Simulation summary

Within HSE06 on r²SCAN geometries, a Ga atom (bonded to 5 O; 3.79 Å from the defect) at an O vacancy holding two H (charge +2; as one H on metal and a hydroxyl; the missing O was bonded to 1 In and 2 Ga; nearest metals Ga at 1.8 Å, In at 2.2 Å, Ga at 2.5 Å, Ga at 3.4 Å and Ga at 3.8 Å) in a-InGaZnO (In:Ga:Zn = 2:3:1) (remark: such values missed their lab check; a learned potential made the glass) is found to have a quadrupole interaction constant C_Q of the ⁷¹Ga nucleus of 18.1 MHz. Within PBEsol, HfO2:Ti (Pca2₁, Ti on 12.5% of cation sites) (coherent with the (111) plane of the polar phase at 0% biaxial strain, in its own most stable orientation, one SQS supercell (Hf28Ti4O64)) (remark: not checked against measurements) is found to have a minimum pseudocubic lattice parameter of 4.972 Å, a second-longest pseudocubic lattice parameter of 5.013 Å and a longest pseudocubic lattice parameter of 5.212 Å. gaseous AlCl2(iPr-amd)⁻ (doublet, anion of: dichloro(N,N'-diisopropylacetamidinato)aluminium) was studied in ωB97X-D3(BJ) (remark: the ion is at best metastable), where its N–Al–N angle equals 75 °. Within HSE06-D3(BJ)//r²SCAN+rVV10, the etch step (*O)2SiF2 + HF(g) → (*O)SiF3 + *OH (HF breaking the Si-O back bond; once the site has reacted with 2 HF) on bare α-quartz SiO2(0001) reconstructed into surface Si–O–Si bridges (1.44 nm² supercell) (remark: not checked against measurements) is found to have an E_ads = E(surface + reactant) − E(surface) − E(reactant) of -0.23 eV, a reaction energy from separated reactants to product of -0.24 eV and a product energy relative to the separated reactants at the best site found of -0.50 eV. the (V_O + F) complex near the SiO2/Si0.75Ge0.25(110) interface with Si0.75Ge0.25 coherently strained to Si (0.3 Å from interface 1 on the amorphous SiO2 side) was studied in HSE06 (remark: one site in one model; includes a wider rearrangement of the stack; not checked against measurements), where its dissociation energy for release of a free F atom, defect charge q = -1 in both initial and final states equals 5.78 eV. A C atom (bonded to 3 H and In; one of 2 alike) of intact adsorbed InMe3 on pristine am-Al2O3 surface (θ = 0.90 nm⁻²) was studied in PBEsol ΔSCF on r²SCAN+rVV10 geometries (remark: its lab check passed, but had no case like this; one small patch, and a learned potential made the glass; partly dissociated, with a bond stretched by over 18%; at best metastable, as a reacted form is lower), where its C 1s binding energy (referenced to the vacuum level of the adsorbate-free surface, calibrated to one measured line) equals 289.64 eV. Within r²SCAN+rVV10 on rescaled rev-vdW-DF2 geometries, F diffusion toward the bulk at the Si-terminated PtSi(011) surface (b < a < c setting, least strongly bound atom of a 5.1 nm⁻² F adlayer (4/cell), the rest staying adsorbed, lowest-energy surface site → lowest-energy site ≤ 2.37 Å deep) (remark: not checked against measurements; the saddle leads to a state with a displaced host atom) is found to have an overall activation barrier E_a (not ZPE-corrected) of 5.16 eV. Within rev-vdW-DF2, a bilayer of SnSSe (Se-Sn-S from the bottom) on ZrSe2 in AbC AbC stacking (sites lettered from the bottom, anions in capitals, strained to a common lattice) (remark: not checked against measurements) is found to have a valence band maximum with respect to the top-surface vacuum level of -6.089 eV and a vacuum-aligned CBM (top-side vacuum reference) of -5.797 eV.